Simulation summary

Within HSE06 hybrid DFT, a (001)-oriented film of Sr3AgIn (about 11 Å thick ({110} on the underlying tetragonal axes), with Sn for the outermost In) (remark: doubtful) is found to have a density of states within about 0.2 eV of the Fermi level of 0.574 states/eV per atom.

tetragonal LaTaGe (space group P4/nmm) was studied in r²SCAN+SOC (remark: doubtful: it includes the strain energy of another functional's geometry), where its formation energy equals -0.58 eV per atom.

Within DFT (PBEsol), substitutional iron on the manganese site in cubic CsMnCl3 (space group Pm-3m) (1 in 8) is found to have a net spin moment of the cell of 1 μB and a largest spin moment on one atom of 4.330 μB.

Within GAM, monoclinic Cu2Te (space group C2/m) is found to have a density of states within about 0.4 eV of the Fermi level of 0.222 states/eV per atom.

Within r2SCAN meta-GGA, trigonal Pt2NiAgAl6 (space group P3m1) is found to have a density of states within about 0.2 eV of the Fermi level of 0.187 states/eV per atom.

A neutral silver vacancy defect in rhombohedral AgZn5Ga4 (space group R-3m) (40-atom cell) was studied in r²SCAN+SOC, where its density of states within about 0.4 eV of the Fermi level equals 0.268 states/eV per atom.

Within r2SCAN meta-GGA, a (001)-oriented film of MoRu6 (about 12 Å thick ({210} on the underlying cubic axes), with Fe for the outermost Ru) is found to have a density of states within about 0.2 eV of the Fermi level of 1.006 states/eV per atom, a spin polarisation near the Fermi level of -8.91 % and a largest spin moment on one atom of 2.956 μB.

Within HSE06 hybrid DFT, the (1 0 0) facet of orthorhombic AgSbS2 (space group Pnma) (12.3 Å film) is found to have a calculated band gap of 1.32 eV. Measurements on bulk AgSbS2 (phase not stated) find a band gap of 1.73 eV.

hexagonal TiS (space group P63/mmc) was studied in r2SCAN meta-GGA, where its formation energy equals -1.61 eV per atom. As measured, TiS (P63/mmc) has a formation enthalpy of -269 kJ/mol (hexagonal, 298 K).

Cd3HgSe2S2 (space group Amm2) was studied in r2SCAN meta-GGA, where its volume equals 27.3 Å³ per atom.

Within GAM, the (100) surface of HfTiNiSi2 (space group I-4m2) (3.8 Å film) (remark: doubtful: it includes the strain energy of another functional's geometry) is found to have a surface energy of 1.99 J/m².

Within r2SCAN meta-GGA, substitutional manganese on the tantalum site in tetragonal Hf2TaAu (space group P4/mmm) (1 in 8) is found to have a lattice constant a of 3.356 Å and a lattice constant c of 6.856 Å.